Computed values

## initially clean Cu(111) with 13.7 H atoms added per nm², recoil ejection of CuH from the surface, outward normal recoil on the CuH moiety as a whole, bridging ligands shared with neighbours included, surface coordination 9 Cu-Cu/2 Cu-H/2 H-Cu, Cu 0.79 Å down from the highest atom, 0.66 nm² surface cell, 0 K, 5.716 eV, one trajectory, ejecta defined as the kicked atoms with ligands still bound, less any that have separated
r2SCAN molecular dynamics results
surface-ward force on the departing fragment at 132.57 fs: 0.50 eV/Å
surface-ward force on the departing fragment at 180.97 fs: 0.17 eV/Å

## a-In-Ga-O (cation ratio In:Ga = 1:5), Ga atom (with a share of the trapped electrons; neighbours O at 1.89, 1.90 and 1.93 Å; nearest metal Ga at 2.56 Å; 1.77 Å from the defect) at an O vacancy (charge 0; the missing O was bonded to 3 Ga; nearest metals Ga at 1.5 Å, Ga at 1.8 Å, Ga at 2.4 Å, Ga at 2.9 Å and In at 3.6 Å)
r²SCAN results
remark: not checked against measurements; a learned potential made the glass; with the core hole its sign may differ
initial-state contribution to the Ga 1s binding energy shift from the average over Ga atoms in the defect-free film: -0.24 eV
initial-state contribution to the Ga 1s binding energy shift, referenced to the same atom with no defect present: -0.13 eV

## Ni [Fm-3m], in tension along [100], other stresses relaxed
r²SCAN results
remark: past the first instability in PBEsol
true tensile stress σ at ε = 15%: 28.4 GPa
true tensile stress σ at ε = 17.5%: 31.8 GPa
true tensile stress σ at ε = 20%: 34.5 GPa
true tensile stress σ at ε = 22.5%: 36.5 GPa
true tensile stress σ at ε = 25%: 38.0 GPa
true tensile stress σ at ε = 27.5%: 39.0 GPa

## Al3Sc [Pm-3m], interstitial F next to a vacancy of Sc
r²SCAN results
ΔV$_{rel}$, 216-site supercell: 2.4 Å^3
d$_{min}$(defect–Al): 1.92 Å
F–vacancy-centre distance: 1.61 Å
Q$_{Bader}$(F), defect atom: -1.10 e